First-principles data

RPBE//rev-vdW-DF2 run on zirconium disilicide(111) (space group Cmcm, no. 63), outer planes as cut: Si2/Si/Zr/Zr at depths of 0.0/0.8/0.9/1.7 Å, axes: 3.7 × 14.8 × 3.7 Å (remark: not checked against measurements) finished: surface energy (at mid-range chemical potentials) = 1.39 J/m²
PBEsol (partly with r²SCAN force constants) + T-matrix and Boltzmann transport run on wurtzite AlN (space group P63mc), Mn on Al's site, charge +2, 2 unpaired electrons, no free-carrier scattering, 1e20 defects/cm³ (remark: the same calculation in r2SCAN missed its lab check on dopants that give free carriers; the defect's scattering is probably a little low; leaves out scattering by the defect's spin or reorientation) finished: mean phonon-defect scattering rate from the force-constant change alone (2 THz) = 0.18 ns⁻¹, mean phonon-defect scattering rate from the force-constant change alone (3 THz) = 0.91 ns⁻¹, mean phonon-defect scattering rate from the force-constant change alone (4 THz) = 2.9 ns⁻¹, mean phonon-defect scattering rate from the force-constant change alone (6 THz) = 19 ns⁻¹, mean phonon-defect scattering rate from the force-constant change alone (8 THz) = 59 ns⁻¹, mean phonon-defect scattering rate from the force-constant change alone (12 THz) = 100 ns⁻¹
r²SCAN+rVV10 run on substitutional Sc_Hf defect at the (010) 180° domain wall of Pca2_1 HfO2, locally Pbca boundary, tetragonal motif reversed, polar layers not offset, defect with charge -1 at (0, 0, 0) in the paraelectric parent cell, 53 Å² of boundary per defect, boundary motion via O ions crossing the metal-atom plane (remark: not checked against measurements; uncorrected for its images' field, which can attract the wall) finished: barrier for the wall to step through the defect (easier direction) = 0.895 eV, barrier for the wall to step through the defect (harder direction) = 0.904 eV, highest overall climb for the wall to pass the defect (easier direction) = 0.895 eV, highest overall climb for the wall to pass the defect (harder direction) = 0.904 eV
r²SCAN+rVV10 run on W(110) (clean surface), reaction Mo(cht)(CO)3 → C10H7MoO3* + H* (by C-H scission; Mo(cht)(CO)3 = tricarbonyl(cycloheptatriene)molybdenum) at a full inhibitor layer of aniline (bound by aniline → C6H6N* + ½ H2; 2.0 per nm²), lateral cell area: 1.48 nm² (remark: not checked against measurements) finished: transition-state energy (relative to the separated reactants) = -1.03 eV, activation barrier (from the adsorbed state) = 0.17 eV, shift of the transition-state energy by the inhibitor (inhibited less uninhibited surface, each at its best site) = 5.08 eV, reaction energy (from the separated reactants to the adsorbed products) = -1.73 eV
B2GP-PLYP-D3(BJ)//ωB97X-D3(BJ) run on gas-phase dissociative ionization e⁻ + Ta(O)Me3 → Ta(O)Me2⁺ + CH3 + 2 e⁻ (remark: not checked against measurements) finished: thermochemical threshold energy at 0 K = 10.67 eV
r²SCAN+rVV10 run on Al_Hf–V_O pair at the 180° domain wall lying in the (110) plane of the polar o-phase (Pca2₁) of Hf0.5Zr0.5O2, flipped tetragonal pattern, in-register polar layers, cation layers alternate along c, pair at (0, 0, 0) and (0.25, -0.25, -0.25) of nonpolar parent cell, total charge +1, O site CN 3, DW area 74 Å²/pair (remark: not checked against measurements; uncorrected for its images' field, which can attract the wall; the defect changes its form as the wall passes) finished: size of its energy difference between the two domains = 0.614 eV
B2GP-PLYP-D3(BJ)//ωB97X-D3(BJ) run on gas-phase DEA reaction InOI + e⁻ → InI + O⁻ (remark: not checked against measurements) finished: thermochemical threshold energy at 0 K = 0.98 eV
DFT (PBEsol) run on Ba-substituted rutile TiO2 (8-f.u. supercell, 2 Ba_Ti, 2 oxygen vacancies), lowest arrangement found, stress-free, space group Ima2, the ideal rutile cell's axes a ≤ b (remark: the same calculation in PBEsol on the r2SCAN+rVV10 structure missed its lab check; the rutile cell is probably only metastable; the rutile cell is partly reconstructed; functionals give different space groups) finished: optical permittivity along a = 4.55, optical permittivity along b = 4.55, optical permittivity along c = 5.03
transition-state theory on rev-vdW-DF2//r²SCAN+rVV10 (no better than guessing on published processes) run on clean Cu(111) surface versus an a-SiO2 surface with 4.1 OH groups per nm², initial uptake of methoxo(methyl)bis(methylcyclopentadienyl)hafnium after the inhibitor butylphosphonic acid (100 Pa; a layer with a one-molecule gap in each cell wherever it stays), P_prec = 10 Pa (remark: this method missed its lab check on sticking probabilities; first steps on ideal surfaces, not a film's selectivity; one patch of a glass that a learned potential made; the reference surface relaxed to a lower form; the slab has a lower form; this approach missed its lab check on selectivity; uptake on Cu(111) may be too low; uptake on SiO2 is rough) finished: log10 of the uptake rate on Cu(111) over that on SiO2 (150 °C) = -23.4, log10 of the uptake rate on Cu(111) over that on SiO2 (250 °C) = -18.9, log10 of the uptake rate on Cu(111) over that on SiO2 (350 °C) = -15.8
rev-vdW-DF2 run on a vacancy of W in free-standing monolayer WS2 (2H) under 2% biaxial tension finished: most stable charge with Fermi level in mid gap = 0.00 e
LAK on r²SCAN geometries run on amorphous In-Ga-Zn oxide (In:Ga:Zn = 4:2:3), Ga atom (bonded to 5 O; 3.81 Å from the defect) at an O vacancy holding two H (charge 0; as two H on metals; the missing O was bonded to 4 In; nearest metals In at 2.1 Å, In at 2.2 Å, In at 2.6 Å, In at 2.6 Å and In at 3.3 Å) (remark: such values missed their lab check; a learned potential made the glass) finished: quadrupole coupling C_Q of ⁷¹Ga = -20.4 MHz
PBEsol on HSE06 geometries run on alpha-quartz silicon(IV) oxide (space group P3221, no. 154), B–C defect pair (BSi–CSi), charge 0, spin 1/2, about C1 symmetry, nucleus: Si with 4 O at 1.61 to 1.62 Å, 4.08 Å from the atom with the most spin (remark: the isotropic part lacks core polarization) finished: isotropic ²⁹Si hyperfine coupling a = -3.43 MHz, axial ²⁹Si hyperfine coupling b (A∥ = a + 2b) = -0.81 MHz
rev-vdW-DF2//r²SCAN+rVV10 run on clean Ge(001)-(2×1), reaction SiH3Cl(g) → SiH2Cl* + H* (dissociative adsorption) at neighbouring atoms of two dimers in one row (bare Ge and bare Ge), 2.56 nm² slab cell (remark: not checked against measurements) finished: adsorption energy before reaction (negative if bound) = -0.33 eV, reaction energy (from the separated reactants to the product) = -1.04 eV
DD-PBE0 on HSE06 geometries run on α-aluminum(III) oxide (space group R-3c, no. 167), Al interstitial (Al(i)), defect charge 0, electron spin 1/2, point symmetry ~C3 (remark: the state is in doubt) finished: net spin on all the Al atoms = 0.65 electrons, net spin on all the O atoms = 0.35 electrons
ωB97M-V with measured sublimation enthalpies run on reaction Ru(EtCp)(dmpd)(g) + 6 HCHO(g) → Ru(s) + 7 C2H2(g) + 6 CO(g) + 9 H2(g), dmpd: 2,4-dimethylpentadienyl (remark: this method missed its lab check) finished: reaction enthalpy at 298 K = 15.73 eV
rev-vdW-DF2 run on delta-tungstia (remark: not checked against measurements; has imaginary modes) finished: harmonic free energy of formation at 200 °C (from solid W and O2 gas at 1 bar) = -1.939 eV/atom, harmonic free energy of formation at 300 °C (from solid W and O2 gas at 1 bar) = -1.873 eV/atom, harmonic free energy of formation at 400 °C (from solid W and O2 gas at 1 bar) = -1.807 eV/atom